Simulation summary

[rev-vdW-DF2] CH3CHCH* → CH3CCH* + H* on Ir(100) (remark: this method missed its lab check): activation energy from the adsorbed reactant = 0.06 eV
[PBE0-D3(BJ)/SMD//B3LYP-D4] aqueous-phase reaction of HF2⁻ with SiH2(SiH3)-SiH3 (Si cluster model) that breaks the Si-Si bond, microsolvated by 4 extra waters, 1 mol/L etchant, direct reaction without forming an adduct, not the most favorable path found (remark: this method missed its lab check): Gibbs free energy of activation ΔG‡ at 25 °C for the greatest climb from the reactants or any previously reached minimum = 107.4 kJ/mol
[harmonic transition-state theory on rev-vdW-DF2] AlF3(ads) → AlF2(ads) + F(ads) on Al3Ta(110) (Al termination, C precoverage 8.6 nm⁻²), surface cell area 1.4 nm² (remark: this method missed its lab check on clean surfaces' barriers; the layer has a lower arrangement that the search missed; the surface itself rearranges; counts from the reactant's rearranged layer; the top may be too high, as its layer is in a higher form than the reactant's; may include a further rebuilding of the surface; any barrier to entering the layer is left out): log10 γ (reaction probability per gas-phase collision with the surface, no blocking by the layer, 300 °C) = 0.0
[harmonic transition-state theory on RPBE//rev-vdW-DF2] reaction SiI3* → SiI2* + I* on Ni-terminated δ-Ni2Si(100) (axes b < a < c) precovered with 13.4 Si per nm², surface cell area 1.05 nm² (remark: the surface itself rearranges): log10 of the rate constant of the forward reaction in s⁻¹ at 200 °C = 5.9, log10 of the rate constant of the forward reaction in s⁻¹ at 300 °C = 7.1, log10 of the rate constant of the forward reaction in s⁻¹ at 400 °C = 8.0, log10 of the backward rate constant in site⁻¹ s⁻¹ at 300 °C and unit coverages = 2.7
[r²SCAN] 4H-SiC (space group P63mc), Al on Si's site next to P on C's site, 4H polytype, charge 0, on the C site with 4 Si at 1.89 Å and the Si site with 4 C at 1.88 to 1.89 Å, atom: C with 3 Si at 1.85 Å and 1 Al at 1.94 Å, 1.9 Å from the defect: QTAIM atomic charge of C in the ground state = -2.79 e, Bader charge difference Δq of C (defective minus pristine crystal) = -0.06 e
[r2SCAN ΔSCF on r2SCAN+rVV10 geometries] hydroxylated monoclinic HfO2(-111), with 2.3 terminal OH, 2.3 bridging OH and 2.3 H2O per nm², C atom (bonded to 3 H and N; one of 4 alike) of intact adsorbed Hf(NEtMe)4, coverage 0.76 per nm² (remark: its lab check passed, but had no case like this; at best metastable, as a reacted form is lower; a bond of the surface opens): binding energy Eb of the carbon 1s level with respect to the vacuum level of the surface without adsorbates (calibrated to one measured line) = 289.94 eV
[PBEsol with a finer k-mesh on r2SCAN+rVV10 geometries] zero-bias MIM junction of FE Hf0.5Zr0.5O2(001) (Pca2_1) with Mo(110) on both sides, 8 cation planes thick, ordered alloy, bcc Mo strained to fit the film, abrupt single-domain model, polarization counted from cubic fluorite, with Hf in place of all the outermost cations at its top interface (remark: not checked against measurements): ΔE (Pup state minus P_down state) = -0.01 J m⁻²
[HSE06] GaAs (gallium(III) arsenide), H–Zn complex (H_i–Zn_Ga), energetically preferred configuration in each charge state (remark: it may have changed its form): formation energy relative to the unstrained crystal at -2% biaxial strain in the (001) plane, most stable orientation, defect charge 0 = 89 meV
[HSE06] Al2O3/In0.5Ga0.5As(110) with Ga_As near the interface, 3.1 Å into the In0.5Ga0.5As from interface 1, the upper (110) face of In0.5Ga0.5As against Al2O3, site bonded to 2 Ga + 2 In (remark: one site in one model; one charge is only metastable; this method missed its lab check): Et − Ev (+1/0), a-Al2O3 = 3.99 eV, conduction band minimum of amorphous Al2O3 minus the (+1/0) charge transition level = 1.45 eV, 0/-1 trap level above the In0.5Ga0.5As valence band edge = 0.90 eV, depth of the (0/-1) level below the In0.5Ga0.5As conduction band minimum = -0.38 eV, Et − Ev (0/-1), a-Al2O3 = 4.98 eV, conduction band minimum of amorphous Al2O3 minus the (0/-1) charge transition level = 0.46 eV
[HSE06 on r2SCAN geometries] amorphous In-Ga-Zn oxide (In:Ga:Zn = 2:1:3), Zn atom (bonded to 5 O; 2.53 Å from the defect) at interstitial H (charge -1; as a hydroxyl; nearest metals In at 2.3 Å, In at 2.5 Å, Zn at 2.5 Å, Zn at 2.6 Å and Zn at 2.7 Å) (remark: such values missed their lab check; a learned potential made the glass; metals trap two of the electrons, and in HSE06 such forms are almost never as stable as charge +1): QCC C_Q for Zn-67 = 12.4 MHz
[binary-encounter-Bethe (BEB) theory on G0W0 levels//ωB97X-D3(BJ)] gaseous AsCl3, name: arsenic trichloride (remark: not checked against measurements): total electron impact ionisation cross-section at 12 eV = 0.175 Å², total electron impact ionisation cross-section at 15 eV = 1.96 Å², total electron impact ionisation cross-section at 20 eV = 5.47 Å², total electron impact ionisation cross-section at 30 eV = 10.0 Å², total electron impact ionisation cross-section at 50 eV = 13.4 Å², total electron impact ionisation cross-section at 70 eV = 13.8 Å²
[DD-PBE0 on HSE06 geometries] GaN (gallium(III) nitride), Os at the Ga position, charge +2, spin 1/2, about Cs symmetry, nucleus: Ga with 4 N at 1.92 to 2.03 Å, 3.29 Å from the atom with the most spin, mean of 2 alike: nuclear quadrupole coupling constant (NQCC) of gallium-69 = 26.7 MHz, atomic spin population (Voronoi partitioning) = 0.008 electrons
[HSE06 on r2SCAN geometries] amorphous 3:2:1 indium-gallium-zinc oxide, Ga atom (bonded to 5 O; to 4 O without the defect; 2.98 Å from the defect) at interstitial H (charge -1; as a hydroxyl; nearest metals Ga at 2.4 Å, In at 2.7 Å, Ga at 2.8 Å, Ga at 3.0 Å and Ga at 3.0 Å) (remark: such values missed their lab check; a learned potential made the glass; metals trap two of the electrons, and in HSE06 such forms are almost never as stable as charge +1): ⁷¹Ga quadrupole coupling C_Q (eQV_zz/h) = 12.4 MHz
[harmonic transition-state theory on RPBE//rev-vdW-DF2] reaction HfCp2(NH)Cl* → HfCp2NCl* + H* on Hf/N-terminated HfN(100) (remark: the barrier may be too low, as DFT didn't follow the whole path; the barrier may be far too high, as the path may not begin at the reactant's lowest pose): log10 of the rate constant of the forward reaction in s⁻¹ at 200 °C = 1.8, log10 of the rate constant of the forward reaction in s⁻¹ at 300 °C = 3.8, log10 of the rate constant of the forward reaction in s⁻¹ at 400 °C = 5.1, log10 of the backward rate constant in site⁻¹ s⁻¹ at 300 °C and unit coverages = -4.6
[HSE06] V_Si near the interface of HfO2-capped SiO2 on Si(110), Si side of interface 1 (upper Si(110) face adjoining SiO2), depth 2.8 Å, site with 4 Si neighbors (remark: one site in one model; one charge is only metastable; this method missed its lab check): (0/-1) charge transition level above the Si VBM = 1.42 eV, CTL (0/-1) depth below the Si CBM = -0.30 eV, Et − Ev (0/-1), a-SiO2 = 4.97 eV, conduction band minimum of amorphous SiO2 minus the (0/-1) charge transition level = 2.50 eV, Et − Ev (0/-1), a-HfO2 = 4.28 eV, conduction band minimum of amorphous HfO2 minus the (0/-1) charge transition level = 1.27 eV
[r²SCAN] 4H-SiC (P63mc) with Be on 2.78% of the Si sites (1.3×10²¹ cm⁻³), periodic array of neutral dopants, site beside 4 C (hexagonal), at the undoped r2SCAN lattice, a competing form, moved to the site beside 4 C (quasi-cubic), site symmetry 3m (remark: not checked against measurements): total-energy difference from the preferred dopant configuration with site point group 3m = 0.05 eV, mean nearest-neighbour distance of beryllium = 1.913 Å, shortest Be nearest-neighbor distance = 1.812 Å, largest first-shell Be–neighbor separation = 1.947 Å, Be off-centering distance = 0.08 Å
[r2SCAN on r2SCAN+rVV10 geometries] beta-Si3N4 (0001) (clean surface), C atom (bonded to O and W, and to N of the surface; one of 3 alike) of intact adsorbed W(CO)6, adsorbate coverage of 0.67 per nm² (remark: the surface is metastable, as it has a lower form; less sure, as electrons probably drifted into a level that the hole pulls down): QTAIM charge of C in the presence of the core hole, including the hole's charge = -0.09 e, increase in the adsorbate's Bader electron population with the core hole (an overestimate of the charge transfer) = 0.83
[harmonic transition-state theory on rev-vdW-DF2] the reaction cyclo[C(CH2CH3)CH2CH2CH2CH]* → cyclo[C(CH2CH3)CH2CH2CHCH]* + H* on Al-terminated Ni2Al3(10-11) (remark: this method missed its lab check on barriers): log10 of the rate constant of the forward reaction in s⁻¹ at 200 °C = 4.0, log10 of the rate constant of the forward reaction in s⁻¹ at 300 °C = 5.6, log10 of the rate constant of the forward reaction in s⁻¹ at 400 °C = 6.7, log10 of the backward rate constant in site⁻¹ s⁻¹ at 300 °C and unit coverages = 3.9, log10 of the fraction of gas-phase collisions with the surface that lead to reaction at 300 °C = 0.0
[PBEsol on r2SCAN geometries] an extra Rh atom in amorphous Nb2O5, charge 0, mean over cells' lowest sites (remark: not checked against measurements; a learned potential made the glass; an electronic state is unsure; the glass settled further in some cells): solution energy with bulk rhodium as the reference state = 2.21 eV, E_sol vs. isolated Rh atom = -4.46 eV
[RPBE] a single Na adatom on Ni(100) (remark: the same calculation in r2SCAN+rVV10 missed its lab check on metal adatoms): Ead, free-atom reference (negative for exothermic adsorption) = -1.998 eV
[rev-vdW-DF2//r2SCAN+rVV10] Zr(NMe2)4 adsorbed on α-cristobalite SiO2(101) with 4.9 F per nm², coverage 0.61 per nm², reacted: split into ZrC6H18N3F (with F from the surface, on O and Si) and C2H6N (on Si), 1 Zr-N bond opened (remark: not checked against measurements; other products may be lower): reactive adsorption energy E_ads vs. gas-phase adsorbate (more negative = stronger binding) = -0.97 eV
[HSE06] monoclinic ZrO2 (space group P21/c), Sc on Zr's site next to Ti on Zr's site, charge 0, spin 1/2, about C1 symmetry, nucleus: Ti with 7 O at 1.81 to 2.44 Å, part of the defect, 4.21 Å from the atom with the most spin (remark: transition-metal guests' couplings missed their lab check; a lower, rearranged state exists): principal titanium-47 hyperfine parameter closest to zero = 0.03 MHz, ⁴⁷Ti principal hyperfine coupling constant (intermediate in magnitude) = 0.05 MHz, principal titanium-47 hyperfine parameter of greatest magnitude = -0.10 MHz, a_iso^core(⁴⁷Ti) = -0.05 MHz
[rev-vdW-DF2] H2(ad) → 2 H(ad) on the hfac-precovered Rh(211) surface, 2.2 hfac per nm², 1.78 nm² cell, hfac: hexafluoroacetylacetonate (remark: not checked against measurements; it may split as it lands; the layer rearranges into a lower form than its reference; the search may have missed a lower arrangement of the layer): reaction energy E_rxn, non-interacting separate adsorbates = -0.57 eV
[rev-vdW-DF2] surface reaction CH3CH2I(ads) → CH2CH2I(ads) + H(ads) on Cp-covered Ru(0001) (1.9 Cp nm⁻²), surface cell area 1.59 nm² (remark: this method missed its lab check on clean surfaces' barriers; the saddle is mainly another motion than the bond's breaking; a reactant or product has no intact minimum; the clean surface's cell may differ in width; the clean surface's value is doubtful; further bonds break past the saddle): ΔETS relative to the clean surface (gas-phase reference for both) = 0.20 eV
[r²SCAN] indium zinc oxide (amorphous, 1 In per 5 Zn), O atom (bonded to 4 Zn; 3.04 Å from the defect) at an O vacancy (charge +2; the missing O was bonded to 1 In and 3 Zn; nearest metals Zn at 2.2 Å, In at 2.3 Å, Zn at 2.3 Å, Zn at 2.5 Å and Zn at 3.3 Å) (remark: not checked against measurements; a learned potential made the glass; without the cell's charged background, about 0.2 eV higher per unit of positive charge; with the core hole its sign may differ): initial-state ΔBE(O 1s) vs. the O mean in the defect-free film = -0.17 eV, initial-state ΔBE(O 1s) vs. the same atom without the defect = -0.02 eV
[r²SCAN] Mn diffusion along the coincidence interface of Cu(111) with N-terminated WC-type TaN(0001), matched at 4:3 surface cells, rotated by 30°, TaN strained by -0.6% and -0.6% (remark: this method missed its lab check; an idealized interface): energy barrier for migration along [-101] of the pair formed by Mn on a Cu site and a Cu vacancy = 0.80 eV, energy barrier for migration along [1-21] of the pair formed by Mn on a Cu site and a Cu vacancy = 0.80 eV
[r2SCAN+rVV10] hydroxylated w-ZnO(0001) with a bridging OH coverage of 5.6 nm⁻², Sn atom (in C7H19N2Sn; bonded to 2 N and C, and to 2 O of the surface) of the adsorbed product of the step O-H* + Sn(iPr)(NMe2)3 → O-Sn(iPr)(NMe2)2* + HNMe2, adsorbate coverage of 0.92 per nm² (remark: the slab has an unscreened polarization field; the product may have lower forms): shortest Sn-N bond distance = 2.17 Å, largest bond length d(Sn–N) = 2.20 Å, length of the Sn–C bond = 2.19 Å, length of the shortest bond from tin to surface oxygen = 1.98 Å, maximum Sn–O bond distance to the substrate = 2.10 Å, z coordinate relative to the highest non-hydrogen atom of the slab without adsorbate = 1.4 Å
[LAK with a full core hole on r2SCAN geometries] amorphous 1:2:1 indium-gallium-zinc oxide, O atom (neighbours Ga at 1.86 Å (which has 4 O), Ga at 1.88 Å (4 O), Zn at 1.90 Å (3 O); 2.85 Å from the defect) at an O vacancy (charge +2; the missing O was bonded to 1 In, 1 Ga and 2 Zn; nearest metals Ga at 2.5 Å, In at 2.6 Å, Zn at 2.6 Å, Zn at 3.4 Å and Ga at 3.5 Å) (remark: such values missed their lab check; a learned potential made the glass): O K-edge absorption onset shift relative to the same atom without the defect = -0.03 eV, shift in the center of gravity of the O K-edge absorption relative to the same atom without the defect = 0.02 eV
[rev-vdW-DF2] SiH2Cl adsorbate on the CoSi(100) slab with mixed Co–Si termination and a pre-existing adlayer of 3.4 CO units per nm², surface cell area 1.17 nm² (remark: this method missed its lab check on clean surfaces): formation energy E_f with respect to gaseous SiH4, HCl and H2 = -2.34 eV, E_ads − E_ads(clean surface), positive if weaker = -0.06 eV
[r²SCAN] gallium zinc oxide (amorphous, 2 Ga per 1 Zn), O vacancy with one H 3.0 Å away (charge 0; as H on metal; the missing O was bonded to 2 Ga and 2 Zn; the metals nearest to the vacant site are Ga at 1.9 Å, Zn at 2.1 Å, Ga at 2.1 Å, Zn at 3.2 Å and Ga at 3.2 Å) (remark: not checked against measurements; a learned potential made the glass; this form is never the stable one in HSE06): second-moment width √M2 of the full In, Ga and H ESR hyperfine envelope = 92.5 mT, standard deviation σ of the entire In, Ga and H hyperfine pattern in ESR after removing the nucleus with the largest contribution = 3.9 mT, fractional spin participation ratio in a supercell of approximately 170 atoms = 0.034
[r2SCAN ΔSCF] amorphous 10:1:1 indium-gallium-zinc oxide, In atom (with a share of the trapped electrons; neighbours O at 2.11, 2.15, 2.17 and 2.23 Å; nearest metal In at 2.93 Å; 2.76 Å from the defect) at interstitial H (charge -1; as a hydroxyl; nearest metals In at 2.5 Å, In at 2.7 Å, In at 2.8 Å, Ga at 2.8 Å and Ga at 2.9 Å) (remark: not checked against measurements; a learned potential made the glass; it may ionize in a larger cell; metals trap two of the electrons, and in HSE06 such forms are almost never as stable as charge +1; without the cell's charged background, about 0.2 eV higher per unit of positive charge): In 3d binding energy relative to the average for indium in the defect-free film = -0.31 eV
[RPBE] single gallium atom on the (111) face of palladium (remark: the same calculation in r2SCAN+rVV10 missed its lab check on metal adatoms; the slab's magnetism may be an artefact): Ead, free-atom reference (negative for exothermic adsorption) = -3.539 eV